DFT results

| Formula | System | Functional | Remark | log10 of the H/SiGe-to-SiO$_2$ uptake rate ratio at 400 °C | log10 of the H/SiGe-to-SiO$_2$ uptake rate ratio at 500 °C | log10 of the H/SiGe-to-SiO$_2$ uptake rate ratio at 600 °C |
|---|---|---|---|---|---|---|
| Si0.5Ge0.5(100)-(2×1), with one H on each dimer atom versus amorphous SiO2 with 4.1 OH per nm² | initial uptake of Si3H8 with no inhibitor, precursor at 10 Pa | transition-state theory on ωB97M-V//r2SCAN+rVV10 (no better than guessing on published processes) | r2SCAN+rVV10 missed its lab check on sticking probabilities; first steps on ideal surfaces, not a film's selectivity; one patch of a glass that a learned potential made; the slab has a lower form; this approach missed its lab check on selectivity | -2.5 | -2.0 | -2.1 |